Computed values

crystal	case	functional	remark	result
α-cristobalite SiO2 (101) with silanol number αOH = 4.9 nm⁻² (single silanols)	N atom (in a molecule with no bond to the surface; bonded to 2 H and N; accepting an H bond from O; one of 2 alike) of intact adsorbed N2H4, coverage 0.61 per nm²	HSE06 ΔSCF on r2SCAN+rVV10 geometries	not checked against measurements	N 1s BE shift (reference: N attached to N and 2 H in N2H4 vapor) 0.77 eV
β-Si3N4	defect pair of C replacing Si and H in an interstitial position (C_{Si}–H_{i}), charge +1, atom: N with 1 C at 1.37 Å and 2 Si at 1.82 Å, 1.4 Å from the defect	r2SCAN ΔSCF	such values missed their lab check	N 1s BE shift referenced to the same crystallographic site in the pristine host 2.01 eV; N 1s XPS chemical shift vs. the mean of all nitrogen sites in the defect-free crystal 2.12 eV; initial-state N 1s binding-energy shift with respect to the corresponding site in the pristine crystal 2.25 eV; ΔEB(N 1s) due to final-state effects (vs. the same site in the pristine host) -0.24 eV
Ru(0001) slab with an ordered (2×2) overlayer of O adatoms in threefold hcp positions (¼ monolayer)	N atom (bonded to 2 C and Ti, and to Ru of the surface; one of 2 alike) of intact adsorbed Ti(NMe2)4, coverage 0.99 per nm²	PBEsol ΔSCF on r2SCAN+rVV10 geometries	not checked against measurements	ΔBE(N 1s) relative to N bound to 2 C and Ti in TDMAT vapor, with the surface's pre-adsorption work function φ added 0.52 eV